Q: What does PBEsol give for CdGeP2 chalcopyrite (+1.6% biaxial strain parallel to (110))?
A: The median photon energy hν for optical transitions is 3.367 eV, the strain-induced change in total energy is 4.844 meV per atom and the mean in-plane stress σ∥ (positive = tensile) is 2.232 GPa.

Q: What does HSE06 give for SeO3 in P6322?
A: The calculated smallest direct gap is 0.312 eV.